Relaxed structures from a DFT study of Ru(Me-amd)2(CO)2 adsorbed on Ru(0001) precovered with 7.5 O per nm²

They can include metastable forms and reference structures, such as a clean host or a free molecule. Learned potentials proposed many of the starting structures, and made any amorphous part.

A slab (C10H18N4O14Ru101), relaxed in rev-vdW-DF2 with the first 50 atoms held:
147
Lattice="13.5531 0 0 -6.7765 11.7373 0 0 0 27.5" pbc="T T F"
Ru 0 1.565 6
Ru 2.711 1.565 6
Ru 5.421 1.565 6
Ru 8.132 1.565 6
Ru 10.842 1.565 6
Ru -1.355 3.912 6
Ru 1.355 3.912 6
Ru 4.066 3.912 6
Ru 6.777 3.912 6
Ru 9.487 3.912 6
Ru -2.711 6.26 6
Ru 0 6.26 6
Ru 2.711 6.26 6
Ru 5.421 6.26 6
Ru 8.132 6.26 6
Ru -4.066 8.607 6
Ru -1.355 8.607 6
Ru 1.355 8.607 6
Ru 4.066 8.607 6
Ru 6.776 8.607 6
Ru -5.421 10.955 6
Ru -2.711 10.955 6
Ru 0 10.955 6
Ru 2.711 10.955 6
Ru 5.421 10.955 6
Ru 1.355 0.782 8.138
Ru 4.066 0.782 8.138
Ru 6.777 0.782 8.138
Ru 9.487 0.782 8.138
Ru 12.198 0.782 8.138
Ru 0 3.13 8.138
Ru 2.711 3.13 8.138
Ru 5.421 3.13 8.138
Ru 8.132 3.13 8.138
Ru 10.843 3.13 8.138
Ru -1.355 5.477 8.138
Ru 1.355 5.477 8.138
Ru 4.066 5.477 8.138
Ru 6.777 5.477 8.138
Ru 9.487 5.477 8.138
Ru -2.711 7.825 8.138
Ru 0 7.825 8.138
Ru 2.711 7.825 8.138
Ru 5.421 7.825 8.138
Ru 8.132 7.825 8.138
Ru -4.066 10.172 8.138
Ru -1.355 10.172 8.138
Ru 1.355 10.172 8.138
Ru 4.066 10.172 8.138
Ru 6.777 10.172 8.138
Ru 6.781 3.91 10.238
Ru -0.008 6.261 10.243
Ru -4.062 8.6 10.236
Ru -2.712 10.957 10.243
Ru 0.005 10.953 10.24
Ru 0 1.559 10.263
Ru 2.718 1.572 10.256
Ru 5.423 1.551 10.303
Ru 8.145 1.567 10.254
Ru 10.852 1.553 10.251
Ru -1.356 3.913 10.311
Ru 1.362 3.917 10.257
Ru 4.053 3.9 10.28
Ru 9.481 3.915 10.304
Ru -2.71 6.246 10.275
Ru 2.695 6.278 10.308
Ru 5.456 6.285 10.293
Ru 8.122 6.255 10.287
Ru -1.336 8.61 10.31
Ru 1.365 8.6 10.252
Ru 4.093 8.591 10.277
Ru 6.782 8.573 10.284
Ru -5.401 10.961 10.302
Ru 2.709 10.956 10.316
Ru 5.415 10.972 10.287
Ru 5.367 3.087 12.347
Ru 4.002 5.469 12.345
Ru -2.669 7.808 12.332
Ru 6.794 10.222 12.337
Ru 1.361 0.749 12.435
Ru 12.181 0.746 12.436
Ru 4.086 0.821 12.43
Ru 6.771 0.758 12.415
Ru 9.524 0.751 12.441
Ru -0.002 3.139 12.446
Ru 2.769 3.15 12.448
Ru 8.114 3.132 12.375
Ru 10.849 3.211 12.396
Ru -1.449 5.444 12.394
Ru 1.357 5.467 12.41
Ru -0.043 7.827 12.429
Ru 2.706 7.834 12.426
Ru -4.05 10.193 12.38
Ru -1.332 10.177 12.417
Ru 1.341 10.174 12.426
Ru 4.061 10.226 12.38
Ru 6.77 5.472 12.467
Ru 9.513 5.462 12.471
Ru 8.134 7.802 12.476
Ru 5.434 7.812 12.602
O 8.15 1.567 13.637
O 10.854 1.666 13.648
O 6.687 3.828 13.607
O -0.114 6.212 13.624
O -3.943 8.597 13.595
O -0.016 1.501 13.658
O 2.746 1.573 13.68
O 1.409 3.95 13.674
O 1.338 8.578 13.669
O 4.016 8.748 13.683
O -2.71 10.968 13.652
O 0.005 10.953 13.701
C 5.307 6.136 13.98
C 6.92 8.639 13.957
O 4.304 5.59 14.485
O 6.937 9.784 14.465
N 9.054 5.674 14.625
Ru 7.042 6.796 14.805
H 8.627 3.605 14.912
H 10.277 4.088 15.349
H -1.908 5.923 15.325
C 9.219 4.398 15.375
C 9.636 6.681 15.455
H -2.034 7.688 15.483
C -2.469 6.729 15.809
N 8.719 7.467 15.894
H 6.9 3.419 16.054
H 5.167 3.795 16.084
H -4.391 9.501 16.051
H 5.429 9.573 16.062
H 3.981 8.547 16.172
N 5.847 7.54 16.333
H 8.902 4.531 16.423
N 6.474 5.449 16.411
C 6.143 4.037 16.54
C 5.001 8.697 16.56
C -4.604 8.641 16.707
C 5.651 6.361 16.926
H -2.339 6.655 16.901
H 8.041 8.856 17.283
H 3.692 5.704 17.416
H -3.756 8.494 17.392
H 6.112 3.756 17.607
H 4.951 8.912 17.64
C 4.588 6.083 17.937
H 4.303 6.99 18.482
H 4.909 5.317 18.654

A slab (C10H18N4O14Ru101), relaxed in rev-vdW-DF2 with the first 50 atoms held:
147
Lattice="13.5531 0 0 -6.7765 11.7373 0 0 0 27.5" pbc="T T F"
Ru 0 1.565 6
Ru 2.711 1.565 6
Ru 5.421 1.565 6
Ru 8.132 1.565 6
Ru 10.842 1.565 6
Ru -1.355 3.912 6
Ru 1.355 3.912 6
Ru 4.066 3.912 6
Ru 6.777 3.912 6
Ru 9.487 3.912 6
Ru -2.711 6.26 6
Ru 0 6.26 6
Ru 2.711 6.26 6
Ru 5.421 6.26 6
Ru 8.132 6.26 6
Ru -4.066 8.607 6
Ru -1.355 8.607 6
Ru 1.355 8.607 6
Ru 4.066 8.607 6
Ru 6.776 8.607 6
Ru -5.421 10.955 6
Ru -2.711 10.955 6
Ru 0 10.955 6
Ru 2.711 10.955 6
Ru 5.421 10.955 6
Ru 1.355 0.782 8.138
Ru 4.066 0.782 8.138
Ru 6.777 0.782 8.138
Ru 9.487 0.782 8.138
Ru 12.198 0.782 8.138
Ru 0 3.13 8.138
Ru 2.711 3.13 8.138
Ru 5.421 3.13 8.138
Ru 8.132 3.13 8.138
Ru 10.843 3.13 8.138
Ru -1.355 5.477 8.138
Ru 1.355 5.477 8.138
Ru 4.066 5.477 8.138
Ru 6.777 5.477 8.138
Ru 9.487 5.477 8.138
Ru -2.711 7.825 8.138
Ru 0 7.825 8.138
Ru 2.711 7.825 8.138
Ru 5.421 7.825 8.138
Ru 8.132 7.825 8.138
Ru -4.066 10.172 8.138
Ru -1.355 10.172 8.138
Ru 1.355 10.172 8.138
Ru 4.066 10.172 8.138
Ru 6.777 10.172 8.138
Ru -0.005 6.265 10.25
Ru -4.051 8.609 10.23
Ru 0.022 1.575 10.272
Ru 2.711 1.553 10.251
Ru 5.434 1.56 10.268
Ru 8.116 1.57 10.259
Ru 10.847 1.56 10.28
Ru -1.341 3.908 10.269
Ru 1.336 3.907 10.267
Ru 4.056 3.893 10.281
Ru 6.789 3.912 10.26
Ru 9.476 3.914 10.265
Ru -2.717 6.257 10.292
Ru 2.698 6.274 10.312
Ru 5.448 6.272 10.268
Ru 8.13 6.268 10.268
Ru -1.345 8.594 10.286
Ru 1.374 8.595 10.261
Ru 4.09 8.579 10.269
Ru 6.778 8.561 10.297
Ru 2.708 10.946 10.305
Ru -5.409 10.965 10.284
Ru -2.715 10.973 10.279
Ru 0.008 10.974 10.253
Ru 5.407 10.952 10.276
Ru 5.42 3.168 12.347
Ru 10.838 3.187 12.325
Ru 4.024 5.428 12.344
Ru -4.024 10.24 12.35
Ru 6.806 10.19 12.325
Ru 1.362 0.717 12.429
Ru 9.591 0.748 12.438
Ru 12.124 0.721 12.426
Ru 4.035 0.765 12.437
Ru 2.698 3.161 12.428
Ru 8.169 3.158 12.352
Ru 6.76 5.408 12.39
Ru -1.426 5.51 12.442
Ru 1.377 5.475 12.438
Ru 9.438 5.464 12.43
Ru -2.647 7.832 12.352
Ru -0.036 7.812 12.429
Ru 2.724 7.832 12.421
Ru -1.351 10.185 12.353
Ru 1.318 10.165 12.424
Ru 4.059 10.27 12.445
Ru 6.785 0.769 12.48
Ru -0.026 3.128 12.542
Ru 8.151 7.815 12.465
Ru 5.446 7.785 12.577
O 8.241 1.645 13.624
O 5.39 1.678 13.628
O -3.916 8.702 13.582
O -0.048 1.424 13.658
O 2.702 1.538 13.667
O -1.53 3.931 13.709
O 1.443 3.97 13.723
O -0.045 6.275 13.672
O 1.346 8.585 13.658
O 4.038 8.682 13.672
O -0.061 10.893 13.698
O 4.08 11.736 13.843
C 6.912 8.59 13.93
C 5.38 5.938 13.959
O 4.344 5.479 14.486
O 6.912 9.733 14.451
N 9.026 5.628 14.583
Ru 7.056 6.722 14.769
H 8.46 3.599 14.87
H 10.172 3.943 15.213
H 6.299 3.536 15.332
C 9.147 4.332 15.305
H -1.97 5.709 15.404
C 9.634 6.611 15.428
H -1.966 7.483 15.4
C -2.476 6.594 15.805
N 8.73 7.421 15.848
H -4.881 9.479 16.135
H 5.413 9.476 16.06
H 3.968 8.451 16.196
N 6.514 5.367 16.345
N 5.83 7.435 16.285
C 6.213 3.942 16.353
H 8.897 4.468 16.37
C 5 8.593 16.557
H 5.187 3.734 16.689
C -4.614 8.571 16.695
C 5.67 6.255 16.878
H -2.364 6.61 16.9
H 6.923 3.385 16.986
H -3.57 8.646 17.03
H 3.673 5.765 17.44
H 8.272 8.5 17.567
H 4.98 8.789 17.642
C 4.644 5.964 17.924
H 4.923 5.088 18.52
H 4.513 6.824 18.592

A slab (C10H18N4O14Ru101), relaxed in rev-vdW-DF2 with the first 50 atoms held:
147
Lattice="13.5531 0 0 -6.7765 11.7373 0 0 0 27.5" pbc="T T F"
Ru 0 1.565 6
Ru 2.711 1.565 6
Ru 5.421 1.565 6
Ru 8.132 1.565 6
Ru 10.842 1.565 6
Ru -1.355 3.912 6
Ru 1.355 3.912 6
Ru 4.066 3.912 6
Ru 6.777 3.912 6
Ru 9.487 3.912 6
Ru -2.711 6.26 6
Ru 0 6.26 6
Ru 2.711 6.26 6
Ru 5.421 6.26 6
Ru 8.132 6.26 6
Ru -4.066 8.607 6
Ru -1.355 8.607 6
Ru 1.355 8.607 6
Ru 4.066 8.607 6
Ru 6.776 8.607 6
Ru -5.421 10.955 6
Ru -2.711 10.955 6
Ru 0 10.955 6
Ru 2.711 10.955 6
Ru 5.421 10.955 6
Ru 1.355 0.782 8.138
Ru 4.066 0.782 8.138
Ru 6.777 0.782 8.138
Ru 9.487 0.782 8.138
Ru 12.198 0.782 8.138
Ru 0 3.13 8.138
Ru 2.711 3.13 8.138
Ru 5.421 3.13 8.138
Ru 8.132 3.13 8.138
Ru 10.843 3.13 8.138
Ru -1.355 5.477 8.138
Ru 1.355 5.477 8.138
Ru 4.066 5.477 8.138
Ru 6.777 5.477 8.138
Ru 9.487 5.477 8.138
Ru -2.711 7.825 8.138
Ru 0 7.825 8.138
Ru 2.711 7.825 8.138
Ru 5.421 7.825 8.138
Ru 8.132 7.825 8.138
Ru -4.066 10.172 8.138
Ru -1.355 10.172 8.138
Ru 1.355 10.172 8.138
Ru 4.066 10.172 8.138
Ru 6.777 10.172 8.138
Ru 0.017 1.575 10.249
Ru -1.353 3.902 10.244
Ru -4.071 8.605 10.244
Ru 2.698 1.554 10.274
Ru 5.422 1.571 10.264
Ru 8.108 1.572 10.292
Ru 10.848 1.578 10.265
Ru 1.356 3.914 10.295
Ru 4.073 3.903 10.265
Ru 6.771 3.905 10.27
Ru 9.492 3.906 10.251
Ru 5.421 6.232 10.292
Ru 0.006 6.271 10.272
Ru 2.724 6.268 10.253
Ru 8.132 6.265 10.251
Ru -1.341 8.603 10.273
Ru 1.363 8.609 10.282
Ru 4.056 8.621 10.276
Ru 6.794 8.599 10.276
Ru 2.718 10.932 10.277
Ru 5.42 10.946 10.264
Ru -5.412 10.963 10.264
Ru -2.703 10.953 10.295
Ru 0.015 10.959 10.255
Ru -2.709 6.258 10.357
Ru 9.465 0.797 12.321
Ru 5.423 7.793 12.334
Ru 4 0.721 12.373
Ru 1.342 0.789 12.43
Ru 6.79 0.772 12.418
Ru 12.222 0.76 12.352
Ru 0.051 3.095 12.366
Ru 2.625 3.098 12.373
Ru 8.144 3.1 12.445
Ru 10.823 3.12 12.378
Ru -1.345 5.476 12.441
Ru 1.355 5.47 12.443
Ru 4.067 5.484 12.413
Ru 6.757 5.495 12.446
Ru -2.702 7.83 12.438
Ru 8.112 7.807 12.39
Ru 2.744 7.864 12.422
Ru -4.063 10.226 12.355
Ru -1.359 10.174 12.447
Ru 1.41 10.179 12.429
Ru 6.782 10.184 12.359
Ru 5.415 3.122 12.474
Ru 9.502 5.481 12.464
Ru -0.027 7.805 12.534
Ru 4.149 10.209 12.526
O 5.331 1.47 13.626
O -1.297 3.8 13.623
O 3.94 3.872 13.627
O -4.124 8.703 13.618
O 6.787 3.913 13.686
O 9.521 3.852 13.688
O -0.012 6.178 13.728
O 2.78 6.297 13.658
O 8.097 6.311 13.691
O -1.427 8.63 13.725
O 1.451 8.658 13.69
O 0.074 10.99 13.666
C 10.934 0.289 13.924
C 5.511 9.27 13.972
O 9.933 0.803 14.459
O 5.444 8.137 14.486
N 0.965 0.51 14.565
Ru 5.77 11.121 14.739
H -4.319 10.764 14.879
H 2.99 0.69 15.215
H 2.143 2.85 15.264
C -4.632 11.725 15.303
C 0.415 1.566 15.351
H 0.593 3.69 15.527
H 8.188 8.946 15.526
N 12.782 1.244 15.733
H 2.809 9.239 15.664
C 1.171 2.784 15.767
H 11.437 2.846 15.862
H 2.458 10.975 15.865
N 4.461 10.458 16.217
C 3.046 10.139 16.258
N 6.592 10.016 16.38
H -4.881 11.585 16.368
C 11.899 2.086 16.514
C 7.69 9.065 16.499
H 7.343 8.066 16.8
H 11.106 1.464 16.945
H 1.335 2.769 16.859
C 5.382 9.73 16.857
H -5.105 9.417 17.217
H -1.103 2.594 17.321
H 2.733 9.962 17.3
H 4.758 7.764 17.4
C 5.073 8.699 17.893
H 5.95 8.488 18.515
H 4.251 9.03 18.539

A slab (C10H18N4O14Ru101), relaxed in rev-vdW-DF2 with the first 50 atoms held:
147
Lattice="13.5531 0 0 -6.7765 11.7373 0 0 0 27.5" pbc="T T F"
Ru 0 1.565 6
Ru 2.711 1.565 6
Ru 5.421 1.565 6
Ru 8.132 1.565 6
Ru 10.842 1.565 6
Ru -1.355 3.912 6
Ru 1.355 3.912 6
Ru 4.066 3.912 6
Ru 6.777 3.912 6
Ru 9.487 3.912 6
Ru -2.711 6.26 6
Ru 0 6.26 6
Ru 2.711 6.26 6
Ru 5.421 6.26 6
Ru 8.132 6.26 6
Ru -4.066 8.607 6
Ru -1.355 8.607 6
Ru 1.355 8.607 6
Ru 4.066 8.607 6
Ru 6.776 8.607 6
Ru -5.421 10.955 6
Ru -2.711 10.955 6
Ru 0 10.955 6
Ru 2.711 10.955 6
Ru 5.421 10.955 6
Ru 1.355 0.782 8.138
Ru 4.066 0.782 8.138
Ru 6.777 0.782 8.138
Ru 9.487 0.782 8.138
Ru 12.198 0.782 8.138
Ru 0 3.13 8.138
Ru 2.711 3.13 8.138
Ru 5.421 3.13 8.138
Ru 8.132 3.13 8.138
Ru 10.843 3.13 8.138
Ru -1.355 5.477 8.138
Ru 1.355 5.477 8.138
Ru 4.066 5.477 8.138
Ru 6.777 5.477 8.138
Ru 9.487 5.477 8.138
Ru -2.711 7.825 8.138
Ru 0 7.825 8.138
Ru 2.711 7.825 8.138
Ru 5.421 7.825 8.138
Ru 8.132 7.825 8.138
Ru -4.066 10.172 8.138
Ru -1.355 10.172 8.138
Ru 1.355 10.172 8.138
Ru 4.066 10.172 8.138
Ru 6.777 10.172 8.138
Ru 0.006 1.578 10.269
Ru 2.71 1.559 10.268
Ru 5.416 1.558 10.267
Ru 8.147 1.559 10.254
Ru 10.836 1.557 10.284
Ru -1.345 3.909 10.253
Ru 1.341 3.905 10.261
Ru 4.053 3.896 10.271
Ru 6.783 3.908 10.258
Ru 9.483 3.919 10.269
Ru -2.727 6.264 10.289
Ru -0.002 6.273 10.283
Ru 2.708 6.277 10.276
Ru 5.444 6.273 10.257
Ru 8.132 6.263 10.26
Ru -4.054 8.606 10.253
Ru -1.345 8.6 10.259
Ru 1.361 8.599 10.263
Ru 4.09 8.595 10.292
Ru 6.777 8.569 10.291
Ru 5.404 10.95 10.282
Ru -5.409 10.966 10.303
Ru -2.708 10.968 10.272
Ru 2.723 10.96 10.264
Ru 0.006 10.959 10.355
Ru 5.416 3.163 12.345
Ru 8.152 3.183 12.349
Ru 10.816 3.155 12.341
Ru 4.03 5.433 12.325
Ru 6.776 10.205 12.333
Ru 1.318 0.753 12.442
Ru 6.774 0.789 12.442
Ru 9.552 0.8 12.431
Ru 12.184 0.759 12.363
Ru 2.699 3.166 12.42
Ru 6.758 5.41 12.38
Ru -1.401 5.506 12.357
Ru 1.366 5.505 12.358
Ru 9.432 5.47 12.433
Ru -2.668 7.783 12.402
Ru 0.016 7.776 12.436
Ru 2.678 7.785 12.435
Ru -4.063 10.232 12.413
Ru 4.066 0.795 12.497
Ru -0.04 3.158 12.531
Ru 8.133 7.806 12.451
Ru -1.329 10.199 12.465
Ru 1.34 10.196 12.465
Ru 4.086 10.237 12.452
Ru 5.449 7.787 12.554
O 8.178 1.661 13.616
O -4.023 8.625 13.588
O -0.104 1.444 13.692
O 2.664 1.598 13.66
O 5.456 1.695 13.667
O -1.512 4.012 13.675
O 1.411 4.068 13.687
O -1.321 8.557 13.669
O 1.339 8.565 13.688
O 4.04 8.62 13.656
O -2.703 10.954 13.712
O 2.731 11.011 13.703
C 6.886 8.56 13.942
C 5.386 5.912 13.957
O 4.338 5.467 14.469
O 6.893 9.699 14.463
N 9.019 5.612 14.592
Ru 7.052 6.695 14.773
H 8.468 3.575 14.861
H 10.177 3.934 15.21
H 6.327 3.497 15.328
C 9.147 4.311 15.302
H -1.963 5.742 15.346
C 9.623 6.588 15.447
H -2.005 7.506 15.593
C -2.496 6.555 15.853
N 8.717 7.403 15.86
H 3.96 8.42 16.149
H 5.414 9.441 16.103
H -4.545 9.455 16.065
C 6.216 3.904 16.345
N 6.509 5.331 16.343
N 5.814 7.394 16.288
H 8.895 4.436 16.368
C 4.976 8.546 16.558
H 5.183 3.691 16.657
C -4.616 8.557 16.699
C 5.659 6.211 16.876
H -2.413 6.412 16.943
H 6.913 3.351 16.995
H -3.693 8.459 17.289
H 3.661 5.713 17.43
H 8.077 8.676 17.371
H 4.91 8.711 17.646
C 4.631 5.908 17.917
H 4.91 5.025 18.505
H 4.497 6.76 18.595

A slab (C10H18N4O14Ru101), relaxed in rev-vdW-DF2 with the first 50 atoms held:
147
Lattice="13.5531 0 0 -6.7765 11.7373 0 0 0 27.5" pbc="T T F"
Ru 0 1.565 6
Ru 2.711 1.565 6
Ru 5.421 1.565 6
Ru 8.132 1.565 6
Ru 10.842 1.565 6
Ru -1.355 3.912 6
Ru 1.355 3.912 6
Ru 4.066 3.912 6
Ru 6.777 3.912 6
Ru 9.487 3.912 6
Ru -2.711 6.26 6
Ru 0 6.26 6
Ru 2.711 6.26 6
Ru 5.421 6.26 6
Ru 8.132 6.26 6
Ru -4.066 8.607 6
Ru -1.355 8.607 6
Ru 1.355 8.607 6
Ru 4.066 8.607 6
Ru 6.776 8.607 6
Ru -5.421 10.955 6
Ru -2.711 10.955 6
Ru 0 10.955 6
Ru 2.711 10.955 6
Ru 5.421 10.955 6
Ru 1.355 0.782 8.138
Ru 4.066 0.782 8.138
Ru 6.777 0.782 8.138
Ru 9.487 0.782 8.138
Ru 12.198 0.782 8.138
Ru 0 3.13 8.138
Ru 2.711 3.13 8.138
Ru 5.421 3.13 8.138
Ru 8.132 3.13 8.138
Ru 10.843 3.13 8.138
Ru -1.355 5.477 8.138
Ru 1.355 5.477 8.138
Ru 4.066 5.477 8.138
Ru 6.777 5.477 8.138
Ru 9.487 5.477 8.138
Ru -2.711 7.825 8.138
Ru 0 7.825 8.138
Ru 2.711 7.825 8.138
Ru 5.421 7.825 8.138
Ru 8.132 7.825 8.138
Ru -4.066 10.172 8.138
Ru -1.355 10.172 8.138
Ru 1.355 10.172 8.138
Ru 4.066 10.172 8.138
Ru 6.777 10.172 8.138
Ru 9.48 3.905 10.249
Ru 5.416 1.548 10.279
Ru 0.02 1.561 10.296
Ru 2.707 1.574 10.257
Ru 8.149 1.579 10.275
Ru 10.834 1.568 10.285
Ru -1.355 3.902 10.289
Ru 1.373 3.92 10.251
Ru 4.052 3.895 10.3
Ru 6.79 3.909 10.275
Ru 2.695 6.249 10.3
Ru 8.124 6.245 10.284
Ru -2.709 6.277 10.296
Ru 0.017 6.26 10.256
Ru 5.434 6.268 10.259
Ru -4.06 8.601 10.251
Ru -1.344 8.597 10.252
Ru 1.345 8.598 10.301
Ru 4.081 8.614 10.262
Ru 6.765 8.599 10.299
Ru -2.719 10.947 10.316
Ru 5.41 10.947 10.281
Ru -5.42 10.959 10.258
Ru -0.008 10.954 10.286
Ru 2.721 10.954 10.264
Ru 12.192 0.838 12.332
Ru 4.152 0.74 12.404
Ru 6.693 0.733 12.4
Ru 1.327 0.753 12.425
Ru 9.509 0.777 12.426
Ru -0.072 3.069 12.401
Ru 5.391 3.111 12.363
Ru 10.941 3.115 12.404
Ru 2.754 3.157 12.444
Ru 4.017 5.442 12.38
Ru -1.374 5.481 12.363
Ru 6.774 5.515 12.443
Ru 9.528 5.487 12.368
Ru -2.765 7.806 12.416
Ru 0.057 7.828 12.438
Ru 2.663 7.795 12.382
Ru 8.113 7.763 12.378
Ru -4.102 10.145 12.44
Ru 1.316 10.145 12.376
Ru 4.114 10.178 12.443
Ru 6.718 10.171 12.379
Ru -1.346 10.26 12.397
Ru 8.144 3.134 12.474
Ru 1.396 5.498 12.473
Ru 5.459 7.846 12.455
O 2.81 1.525 13.611
O 8.067 1.486 13.623
O 1.276 3.846 13.627
O 6.689 3.909 13.633
O 9.654 3.976 13.647
O 5.346 6.239 13.643
O 4.013 8.569 13.638
O -1.348 8.693 13.597
O 2.69 10.92 13.621
O -0.064 6.226 13.664
O -4.15 8.521 13.679
O -5.535 10.921 13.666
H 0.896 9.285 14.925
H -2.017 6.171 15.266
H -3.5 7.109 15.566
H 1.295 7.801 15.825
H 2.434 9.181 15.816
H 1.792 11.535 15.823
H 6.941 0.488 15.925
C 1.367 8.897 15.858
H -2.278 10.215 15.887
C -2.701 6.536 16.049
H -3.681 9.131 15.981
C 7.779 0.094 16.524
H -3.143 5.653 16.536
C -2.893 9.608 16.58
H 0.299 5.482 16.918
C -1.949 7.359 17.04
N 0.708 9.387 17.032
H 8.152 0.917 17.148
N -2.074 8.66 17.282
H -3.363 10.3 17.297
C 0.56 10.672 17.356
H -1.217 4.789 17.546
C -0.439 5.546 17.742
N -1 6.867 17.855
N -0.084 10.742 18.525
H 0.073 5.284 18.677
Ru -0.46 8.699 18.664
H 6.654 1.103 18.751
H 5.072 0.296 18.905
C 6.152 0.196 19.12
C 1.046 8.324 19.718
H 6.266 0.153 20.213
C -1.588 8.539 20.154
O 1.976 8.047 20.348
O -2.283 8.492 21.077

A slab (C10H18N4O14Ru101), relaxed in rev-vdW-DF2 with the first 50 atoms held:
147
Lattice="13.5531 0 0 -6.7765 11.7373 0 0 0 27.5" pbc="T T F"
Ru 0 1.565 6
Ru 2.711 1.565 6
Ru 5.421 1.565 6
Ru 8.132 1.565 6
Ru 10.842 1.565 6
Ru -1.355 3.912 6
Ru 1.355 3.912 6
Ru 4.066 3.912 6
Ru 6.777 3.912 6
Ru 9.487 3.912 6
Ru -2.711 6.26 6
Ru 0 6.26 6
Ru 2.711 6.26 6
Ru 5.421 6.26 6
Ru 8.132 6.26 6
Ru -4.066 8.607 6
Ru -1.355 8.607 6
Ru 1.355 8.607 6
Ru 4.066 8.607 6
Ru 6.776 8.607 6
Ru -5.421 10.955 6
Ru -2.711 10.955 6
Ru 0 10.955 6
Ru 2.711 10.955 6
Ru 5.421 10.955 6
Ru 1.355 0.782 8.138
Ru 4.066 0.782 8.138
Ru 6.777 0.782 8.138
Ru 9.487 0.782 8.138
Ru 12.198 0.782 8.138
Ru 0 3.13 8.138
Ru 2.711 3.13 8.138
Ru 5.421 3.13 8.138
Ru 8.132 3.13 8.138
Ru 10.843 3.13 8.138
Ru -1.355 5.477 8.138
Ru 1.355 5.477 8.138
Ru 4.066 5.477 8.138
Ru 6.777 5.477 8.138
Ru 9.487 5.477 8.138
Ru -2.711 7.825 8.138
Ru 0 7.825 8.138
Ru 2.711 7.825 8.138
Ru 5.421 7.825 8.138
Ru 8.132 7.825 8.138
Ru -4.066 10.172 8.138
Ru -1.355 10.172 8.138
Ru 1.355 10.172 8.138
Ru 4.066 10.172 8.138
Ru 6.777 10.172 8.138
Ru 9.483 3.901 10.248
Ru 0 6.255 10.241
Ru 0.009 1.564 10.279
Ru 2.712 1.568 10.276
Ru 5.432 1.567 10.287
Ru 8.138 1.558 10.286
Ru 10.836 1.55 10.287
Ru -1.345 3.915 10.27
Ru 1.361 3.91 10.289
Ru 4.059 3.915 10.259
Ru 6.781 3.903 10.251
Ru -2.698 6.25 10.309
Ru 2.706 6.261 10.299
Ru 5.429 6.261 10.298
Ru 8.137 6.263 10.267
Ru -4.066 8.606 10.255
Ru -1.34 8.587 10.256
Ru 1.355 8.606 10.283
Ru 4.072 8.618 10.265
Ru 6.784 8.6 10.259
Ru 2.699 10.94 10.286
Ru -5.418 10.957 10.262
Ru -2.718 10.961 10.271
Ru 0.007 10.967 10.251
Ru 5.415 10.95 10.285
Ru -2.692 7.83 12.347
Ru -1.366 10.21 12.271
Ru 4.101 0.763 12.359
Ru 6.778 0.777 12.4
Ru 9.486 0.769 12.415
Ru 12.186 0.77 12.363
Ru 5.442 3.132 12.388
Ru 8.14 3.083 12.404
Ru 10.825 3.115 12.381
Ru -1.376 5.547 12.428
Ru 1.372 5.502 12.432
Ru 6.781 5.494 12.447
Ru 9.522 5.48 12.447
Ru 4.082 5.569 12.38
Ru 2.764 7.843 12.389
Ru 5.359 7.8 12.369
Ru 0 7.881 12.433
Ru 1.292 10.126 12.365
Ru -4.016 10.171 12.43
Ru 4.125 10.216 12.446
Ru 6.765 10.17 12.404
Ru 1.361 0.749 12.502
Ru -0.003 3.119 12.503
Ru 2.73 3.156 12.486
Ru 8.172 7.785 12.484
O 6.779 3.844 13.649
O -1.426 3.941 13.64
O 4.131 4.033 13.632
O 6.662 8.553 13.603
O -0.11 1.483 13.7
O 2.847 1.51 13.676
O 9.493 3.838 13.658
O 1.387 3.97 13.706
O 8.153 6.228 13.702
O 0.001 6.332 13.669
O -3.887 8.608 13.686
O -5.401 10.894 13.672
N 0.438 9.085 14.173
H -1.355 10.31 14.248
N 6.939 0.915 14.523
N 2.579 8.156 14.515
C 4.542 10.295 14.526
N 9.296 0.777 14.606
H 4.871 0.6 14.761
H 11.385 1.012 14.848
Ru 2.576 10.322 14.795
H 4.505 7.418 14.906
C -0.754 9.598 14.874
C 1.381 8.534 15.075
C 8.066 1.147 15.163
H 10.451 2.47 15.228
H -1.43 8.786 15.179
O 5.484 10.284 15.243
C 5.687 1.129 15.267
C 10.464 1.375 15.309
H 5.414 2.197 15.294
H 3.181 6.321 15.385
C 3.505 7.374 15.356
H -0.464 10.219 15.736
H 0.371 6.988 16.103
H 5.752 0.739 16.295
H 8.663 2.807 16.339
H 10.49 1.082 16.368
H 3.578 7.782 16.374
C 0.891 7.927 16.362
C 8.086 1.879 16.479
C 2.747 10.424 16.648
H 7.088 2.163 16.813
H 0.192 8.576 16.898
H 1.714 7.694 17.042
H 8.578 1.299 17.272
O 2.875 10.479 17.805
